MoNbO4 (space group Cmmm, no. 65), double counting: fixed, kelvin: 600 / r2SCAN+DMFT at 600 K with a fixed double counting / proportion of states on the magnetic ions at the poorer edge of the DMFT band gap, defined as 0 if the gap is absent or set by a broad band: 0.00 %